| Compound | Space group | Case | Functional | Remark | Result |
|---|---|---|---|---|---|
| GaSCl | #160 | at the lattice parameters of AlSCl | HSE06+D3(BJ) | - | calculated E_g 4.03 eV |
| ordered Sn0.25Si0.25Ge0.5 | #25 | - | HISS | - | calculated E_g (direct) 0.817 eV |
| chalcopyrite AgFeSe2 | - | - | LDA | - | formation energy -0.07 eV atom⁻¹ |
| Ba2FeAgO6 | #225 | - | WC | not the ground state | N(E) within ~0.2 eV of E_F 0.688 states/eV per atom; spin polarisation near the Fermi level -52.46 %; largest local spin magnetic moment μ_spin 2.440 μB |
| ZrIr2In | #139 | - | PBEsol | doubtful | free-carrier plasma energy averaged over all directions 5.224 eV; free-carrier plasma energy in the ab plane 2.504 eV; orientationally averaged ρλ figure of merit 15.12 10⁻¹⁶ Ω m²; resistivity–mean free path product in the basal plane 58.44 10⁻¹⁶ Ω m² |
| SrMg2InSn | #107 | applied [110]–[001] shear of +3.6% | PET-OMAD-S (machine-learned potential) | - | lowest zone-center optical phonon frequency (negative if imaginary) 64.19 cm-1 |
| Hf4N | Cmmm | on the lattice of Ti4N | MS-PBEl | - | N(E) within ~0.2 eV of E_F 0.505 states/eV per atom |
| Ca4N2ClI | R-3m | - | PBEsol | - | long-wavelength refractive index n_∞ averaged over polarisation directions 2.304; birefringence n_∥ − n_⊥ relative to the optic axis -0.065 |
| V2In | #139 | - | HSE06 | - | θ_D from the mean sound velocity 467.5 K |
| KRb2InF4 | #6 | - | TASK | - | CBM effective mass 1.39 m0 |
| Au3Ge | #221 | - | vdW-DF3-opt2 | - | volume 17.9 Å^3/atom |
| Mg4HfGe3O12 | #2 | - | r²SCAN | doubtful | m_h* (harmonic average over directions) 1.806 m0 |